Calculated properties

| crystal | case | method | remark | result |
|---|---|---|---|---|
| diamond (C) | pair made of Sn at a substitutional site and a native C interstitial (Sn_C–C_i), charge -2, Cs symmetry, local vibrational mode: the highest of 6 found about its light atoms, mainly a stretch of C-C | r2SCAN | the defect has a further local mode, which wasn't calculated | harmonic isotopic shift Δν relative to ¹²C on ¹³C labeling of the defect's C atom -42.1 cm⁻¹; harmonic isotope shift ν(¹³C) − ν(¹²C) for one C neighbor 1.32 Å from the defect's C -24.5 cm⁻¹ |
| cubic BAs | pair made of a substitutional C impurity at the As site and the B vacancy (C_As–V_B), charge -1, C3v symmetry, local vibrational mode: the highest of 5, 2-fold degenerate | r2SCAN | the ground state's spin is unsure; another spin is lower in r2SCAN | harmonic isotopic shift Δν relative to ¹²C on ¹³C labeling of the defect's C atom -20.4 cm⁻¹ |